Simulation summary

Compound  Symmetry  Functional  Remark  Lowest optical phonon frequency at Γ (imaginary shown as negative) [cm-1]
L12 Mn3Ge  Pm-3m  HSE12s  doubtful  143.7